r²SCAN+U predicts that Ca3FeRhO6 (R-3c) has a net magnetic moment per magnetic atom with unconstrained spin directions of 0.00 μ_B.
r²SCAN+U predicts that Ca2FeAl2Si3O12(OH) (P2_1/m) has a net magnetic moment per magnetic atom with unconstrained spin directions of 0.00 μ_B.
r²SCAN+U predicts that MnSO4 (manganese sulphate) (Cmcm) has a net magnetic moment per magnetic atom with unconstrained spin directions of 0.00 μ_B.
r²SCAN+U gives Hf2MoO6 (P-1) a net magnetic moment per magnetic atom with unconstrained spin directions of 2.00 μ_B.
r²SCAN+U predicts that Fe4O5 (Cmcm) has a net magnetic moment per magnetic atom with unconstrained spin directions of 0.00 μ_B.
r²SCAN+U gives CuFeSc2O5 (Pna21) a net magnetic moment per magnetic atom with unconstrained spin directions of 0.00 μ_B.
r²SCAN+U predicts that hulsite (Fe3O2(BO3)) has a net magnetic moment per magnetic atom with unconstrained spin directions of 0.17 μ_B.
r²SCAN+rVV10 gives Mn2(CN2)S2 (C2/m) a net magnetic moment per magnetic atom with unconstrained spin directions of 0.00 μ_B.
r²SCAN+U predicts that Fe6InRh5O18 (P3) has a net magnetic moment per magnetic atom with unconstrained spin directions of 0.00 μ_B.
r²SCAN+U predicts that CsSrFe3O6 (Pca21) has a net magnetic moment per magnetic atom with unconstrained spin directions of 0.00 μ_B.
r²SCAN+U gives Cu3FeRh4O9 (P-6m2) a net magnetic moment per magnetic atom with unconstrained spin directions of 0.00 μ_B.
r²SCAN+U predicts that MoOF (Pmn2_1) has a net magnetic moment per magnetic atom with unconstrained spin directions of 0.00 μ_B.
r²SCAN+U gives Cu2MoO5 (C2/m) a net magnetic moment per magnetic atom with unconstrained spin directions of 0.00 μ_B.
r²SCAN+U predicts that Cu5FeAlRh5O13 (P3m1) has a net magnetic moment per magnetic atom with unconstrained spin directions of 0.00 μ_B.